We ran PBEsol on the solute Au on the (111) surface of Cu (Fm-3m) (unreconstructed, with the B step (close-packed, with a triangular microfacet), on the vicinal (332) surface with terraces 11.7 Å wide, one Au per 7.6 Å of step, with Au in place of a step-edge Cu atom) and found that its Δz above the unrelaxed step-edge atoms is 0.03 Å, its lateral distance from the unrelaxed step edge (positive towards the lower terrace) is 0.01 Å and its d$_{min}$(Au-Cu) is 2.57 Å.
When atomic hydrogen adsorbed on the (110) surface of tungsten (No. 229) (unreconstructed, with the step along [1-11], on the vicinal (5 4 -1) surface with terraces 11.6 Å wide, one H per 8.2 Å of step, with H at the step, bonded to 2 W of the terrace and 1 W of the step's foot) is calculated with PBEsol, the Δz above the unrelaxed step-edge atoms is -1.18 Å, the lateral distance from the unrelaxed step edge (positive towards the lower terrace) is 3.02 Å and the d$_{min}$(H-W) is 1.92 Å.